{"compound": "Lu6PtCl10", "space_group": "P-1, #2", "method": "r2SCAN+rVV10", "ΔH_f [eV per atom]": -2.18}
{"compound": "InAlS3", "space_group": "P21, #4", "method": "HSE06+D3", "ΔH_f [eV per atom]": -0.93}
{"compound": "KInBr2", "space_group": "Cmcm, #63", "method": "optB86b-vdW", "ΔH_f [eV per atom]": -1.24}
{"compound": "TaO2F", "space_group": "Pmma, #51", "method": "hybrid DFT (HSE06)", "ΔH_f [eV per atom]": -3.13}
{"compound": "Ti2ZnB2", "space_group": "Cmmm", "method": "DFT (r2SCAN)", "ΔH_f [eV per atom]": -0.77}
{"compound": "Li2Ag2Sn", "space_group": "R-3m, #166", "method": "DFT (r2SCAN)", "ΔH_f [eV per atom]": -0.26}
{"compound": "SrCaN", "space_group": "R3m, #160", "method": "r2SCAN+rVV10", "ΔH_f [eV per atom]": -0.81}
{"compound": "GaAl(BO3)2", "space_group": "R-3, #148", "method": "DFT (r2SCAN)", "ΔH_f [eV per atom]": -2.65}